Simulation summary

La₂NiIr₄Ga₃ (P4̄m2, No. 115) by r²SCAN → Ir 5d electron count per atom (filled states) 8.1, iridium 5d band centre (filled states only, Fermi level at zero) -2.53 eV, Ga 4s electron count per atom (filled states) 1.2, gallium 4s band centre (filled states only, Fermi level at zero) -7.16 eV, Ga 4p electron count per atom (filled states) 2.2, gallium 4p band centre (filled states only, Fermi level at zero) -3.38 eV